DFT results

monoclinic ZrO2 [P21/c], Ga on Zr's site next to N on O's site / r²SCAN / lowest obtained energy ΔE_min at 4.63 Å defect spacing and charge -2, measured from the closest-pair configuration: 0.02 eV / lowest obtained energy ΔE_min at 4.94 Å defect spacing and charge -2, measured from the closest-pair configuration: 0.05 eV
SnGaInF₆ [P3m1] / r2SCAN+rVV10 / out-of-plane distance between a layer's outermost nuclei: 3.63 angstrom / layer strain upon isolation from the bulk: 0.0 % / interlayer distance in the bulk crystal: 4.99 angstrom / closest interlayer contact distance: 3.07 angstrom
Ca3AsCl3 [Pm-3m], As on Cl's site, in the growth that favours it most / r2SCAN+rVV10 with HSE06 band edges / defect formation energy at the valence band maximum (q = +2): 2.43 eV / defect formation energy at the valence band maximum (q = +1): 1.66 eV / defect formation energy at the valence band maximum (q = 0): 2.06 eV / defect formation energy at the valence band maximum (q = -1): 2.88 eV / defect formation energy at the valence band maximum (q = -2): 4.84 eV
rhombohedral aluminum fluoride, magnesium atom occupying an aluminum lattice site / r2SCAN with HSE06 band edges (remark: further charges may be stable) / number of unpaired electrons in the 0 charge state: 1 / number of unpaired electrons in the -1 charge state: 0.00
SrMg9Al2 [I41/amd], (110) surface, ending in SrMg over 2 Mg / r²SCAN / E_vac − EF: 3.33 eV
ZrSc₃Sb₄ [Cmmm], (110) facet, outermost layer a half layer of Sc, subsurface 2 Sb / r2SCAN+rVV10 / surface energy per unit area: 1.49 J m⁻²
C₄H₁₄MnN₈O₆ [P1̄], (121) facet, outermost layer O, subsurface H, from the bulk band edges / HSE06 / EA: 4.44 eV
Nd2(C2O4)3·6H2O [P-1], (001) surface, ending in H over CO / r2SCAN+rVV10 / E_vac − EF: 2.43 eV